{"compound": "monoclinic PbZnCd2SSe3", "space_group": "Pm, monoclinic", "method": "DFT-HSE06", "remark": "doubtful: the cell and its end members may not have kept one structure", "ΔH_mix relative to PbCd3SSe3 (Pmm2) and PbZn3SSe3 (Pmm2) [meV per atom]": 0.112}